crystal & case & functional & remark & result \\
\hline
single Ru adatom at an A step (with a square microfacet) of fcc Co(111) & - & transition-state theory on r²SCAN+rVV10 with RPBE's prefactor & this method missed its lab check on barriers & hopping rate per path for step descent at 25 °C 9e-10 s⁻¹; hopping rate per path for step descent at 100 °C 1.7e-05 s⁻¹; hopping rate per path for step descent at 250 °C 1.3 s⁻¹; hopping rate per path for step descent at 400 °C 670 s⁻¹ \\
Sn at the coincidence boundary between Cu (111) and Ti (0001) & one solute atom per 0.66 nm², matched at 4:3 surface cells, rotated by 30°, Ti strained by -0.6% and -0.6% & DFT-r2SCAN & not checked against measurements; an idealized interface, with no sites tried inside the Ti; the conductor would break within itself first & impurity segregation energy at the cleaved Ti surface with respect to a substitutional site in the Cu bulk (negative values favour segregation) -1.48 eV \\
gaseous GaMe(AsH3) & name: (arsine)(methyl)gallium & ωB97M-V//ωB97X-D3(BJ) & not checked against measurements & IP_vert 7.48 eV; AIE 7.10 eV \\
gas-phase dissociative ionization e⁻ + Al(SiMe3)Cl → Al(SiMe3) + Cl⁺ + 2 e⁻ & - & r²SCAN-D4//ωB97X-D3(BJ) & not checked against measurements & thermochemical threshold at 0 K 17.40 eV \\